First-principles data

We ran DFT (r2SCAN) on Zr6ZnSn2 (space group P-62m) and found that its avg. Bader charge (Zr) is 0.95 e, its avg. Bader charge (Zn) is -1.97 e and its avg. Bader charge (Sn) is -1.85 e.
We ran DFT (r2SCAN) on Ti2MoGa3 (space group Cmmm) and found that its formation energy from the elements is -0.41 eV atom⁻¹.
Measurements on Th7Ni3 (P63mc) find a band gap of 0 eV (D10_2, Fe3Th7 type, a metal, no gap). When Th7Ni3 (space group P6_3mc) is calculated with DFT (r2SCAN), the calculated electronic band gap is 0.00 eV.
When Rb2SrCuCl5 (space group Cmc2_1) is calculated with r2SCAN+rVV10 shifted to the HSE06 gap, the n_∞ is 1.66, the high-frequency dielectric constant is 2.75, the refractive index at a wavelength of 589 nm is 1.68, the zero-frequency electronic birefringence Δn(0) is 0.029, the birefringence at 589 nm is 0.035 and the constringence is 42.
We ran DFT (r2SCAN) on Yb2CrH6 (space group Fm-3m) and found that its net spin moment is 0.22 μB/atom.
We ran r2SCAN+rVV10 on RhPS4 (space group P-1) and found that its average Bader volume of Rh is 14.9 Å^3, its average Bader volume of P is 10.6 Å^3 and its average Bader volume of S is 25.8 Å^3.
When vanadium dioxide fluoride (space group Cc) is calculated with r2SCAN shifted to the HSE06 gap, the direct absorption onset at α = 1 μm⁻¹ is 3.57 eV, the calculated energy difference ΔE (absorption onset minus band gap) is 0.23 eV, the direct absorption onset at α = 10 μm⁻¹ is 4.01 eV, the direct absorption coefficient at 589 nm is 0.00 per μm and the theoretical maximum power conversion efficiency of a 0.5 μm thick solar cell from direct absorption is 1.2 %.
We ran DFT (r2SCAN) on kesterite copper magnesium tin selenide and found that its elastic stiffness constant C11 is 76.9 GPa, its elastic stiffness constant C12 is 50.0 GPa, its elastic stiffness constant C13 is 50.2 GPa, its elastic stiffness constant C33 is 78.5 GPa, its elastic stiffness constant C44 is 32.0 GPa and its elastic stiffness constant C66 is 31.4 GPa.
When La3AgZn8 (space group R3m) is calculated with DFT (r2SCAN), the ε″ (interband, 3 eV) is 11 and the ε″ (interband, 5 eV) is 6.4.
When SrCo4Zn8 (space group I4/mmm) is calculated with DFT (r2SCAN), the J_s is 0.34 T and the spin polarization P at the Fermi energy is 7 %.
When Mn17S18 (space group R-3m) is calculated with DFT (r2SCAN), the net spin moment is 0.10 μB/atom.
We ran DFT (r2SCAN) on BaY5Ag6 (space group Cmmm) and found that its width of the hyperbolic frequency range is 0.00 eV and its mean imaginary part of the interband dielectric function from 800 to 2500 nm is 29.
When Tl2ReBr6 (space group Fm-3m) is calculated with r2SCAN+rVV10, the minimum rhenium–bromine bond distance d_min is 2.51 Å and the minimum thallium–bromine bond distance d_min is 3.62 Å.
When V7Ni6 (space group R-3m) is calculated with DFT (r2SCAN), the formation energy from the elements is -0.17 eV atom⁻¹.
We ran DFT (r2SCAN) on Au4SnSb3 (space group Pm-3m) and found that its L* value is 92, its redness (a*) is 0.00, its b* is -1 and its metric chroma C*_ab is 1.
We ran DFT (r2SCAN) on Y2P (space group Pnma) and found that its net spin moment is 0.00 μB/atom.